Simulation summary

NbRuAu intermetallic (Cmcm), (100)-oriented surface, 7.6 Å thick | HSE06 (remark: doubtful: it includes the strain energy of another functional's geometry) | surface formation energy: 2.27 J/m2
BaSrCrO4 (P21/m), (010) surface, 14.4 Å film | SevenNet-l3i5 (machine-learned potential) | surface formation energy: 0.43 J/m2
Cu₅Ge (copper germanide) (C2/m), (100)-oriented surface, 3.8 Å thick | r2SCAN | surface formation energy: 1.66 J/m2
Ti₄ZnGeC₂ (112̄0) surface (P6̄m2), 7.6 Å thick | r2SCAN | surface formation energy: 2.29 J/m2
Ba₂In₂O₅ (barium indium oxide) (C2/m), (001)-oriented surface, 11.9 Å thick | r2SCAN | surface formation energy: 1.06 J/m2
MgCd₃S₃Se (010) surface (Cm), 10.3 Å thick | MS1 (remark: doubtful: it includes the strain energy of another functional's geometry) | surface formation energy: 0.41 J/m2
HfPd₂Si₂ (hafnium palladium silicide) (I4/mmm), (100)-oriented surface, 7.8 Å thick | HSE06 (remark: doubtful: it includes the strain energy of another functional's geometry) | surface formation energy: 1.86 J/m2
Sn₃AsTe₂ (001) surface (C2/m), 6.6 Å thick | HSE06 (remark: doubtful: it includes the strain energy of another functional's geometry) | surface formation energy: 0.26 J/m2
AgIn₄ intermetallic (I4/m), (100)-oriented surface, 3.4 Å thick | PBEsol | surface formation energy: 0.62 J/m2
BiIn₃Se₆ (bismuth indium selenide) (P2₁/m), (010)-oriented surface, 4.1 Å thick | r2SCAN+rVV10 | surface formation energy: 0.34 J/m2
Ga₂AlAs₃ (gallium aluminum arsenide) (Cc), (010)-oriented surface, 6.9 Å thick | LDA (remark: doubtful: it includes the strain energy of another functional's geometry) | surface formation energy: 0.70 J/m2
In₄HgSe₃ (indium mercury selenide) (Pmn2₁), (010)-oriented surface, 8.0 Å thick | PET-OMat-S (machine-learned potential) | surface formation energy: 0.17 J/m2
AuGa₂ intermetallic (Fm3̄m), (111)-oriented surface, 3.5 Å thick | r2SCAN+rVV10 (remark: doubtful: it includes the strain energy of another functional's geometry) | surface formation energy: 0.77 J/m2
MnNi₅Zn₆ intermetallic (Immm), (001)-oriented surface, 16.9 Å thick | HISS (remark: doubtful: it includes the strain energy of another functional's geometry) | surface formation energy: 1.65 J/m2
Ru₅Pt₄ intermetallic (I4/mmm), (110)-oriented surface, 11.5 Å thick | optB88-vdW (remark: doubtful: it includes the strain energy of another functional's geometry) | surface formation energy: 2.45 J/m2
CoNi₂Sn₄ intermetallic (C2/m), (001)-oriented surface, 10.0 Å thick | r2SCAN | surface formation energy: 0.91 J/m2
KICl₂ (112̄0) surface (P6₃/mmc), 5.0 Å thick | LDA | surface formation energy: 0.16 J/m2
Y₆Sb₅Se (010) surface (C2/m), 19.2 Å thick | r2SCAN | surface formation energy: 1.17 J/m2
NbZnGa intermetallic (P4/nmm), (100)-oriented surface, 9.2 Å thick | r2SCAN+SOC | surface formation energy: 2.08 J/m2
ScVO₄ (scandium vanadium oxide) (P2/c), (010)-oriented surface, 5.2 Å thick | HSE06 | surface formation energy: 0.02 J/m2
Y₄PdCu₂Zn intermetallic (R3̄m), (112̄0)-oriented surface, 4.9 Å thick | PBEsol | surface formation energy: 1.16 J/m2
hematite (Fe₂O₃), (112̄0)-oriented surface, 7.0 Å thick | r2SCAN | surface formation energy: 1.60 J/m2 [lab value: Fe2O3 (haematite, R-3c): mean surface energy = 1.357 J/m² (surface free energy in vacuo)]
MgNi₂In intermetallic (P6₃/mmc), (101̄0)-oriented surface, 11.1 Å thick | PET-OMat-S (machine-learned potential) | surface formation energy: 1.52 J/m2
SnBiSe₃ (tin bismuth selenide) (P2₁/m), (010)-oriented surface, 6.0 Å thick | LDA (remark: doubtful: it includes the strain energy of another functional's geometry) | surface formation energy: 0.52 J/m2